First-principles data

Within r2SCAN+rVV10, one Ar atom in amorphous AlN (at one cell's bottleneck, in a ring of 5 Al and 5 N atoms, centred 1.34 Å from the nearest atom of the undisturbed glass, closest contact Ar to Al 2.21 Å, at the transition state) (remark: a learned potential made the glass; bonds of the glass change; a lower path may be missing) is found to have an Ar Bader charge of -0.19 e, a largest atomic displacement u_max (glass atoms only) of 1.19 Å and a glass deformation energy E_def of 3.52 eV. Cl⁺ fragment ion production via e⁻ + AsClBr₂ → AsBr₂ + Cl⁺ + 2e⁻ in the gas phase was studied in B2GP-PLYP-D3(BJ)//ωB97X-D3(BJ) (remark: not checked against measurements), where its 0 K thermochemical threshold energy equals 15.94 eV.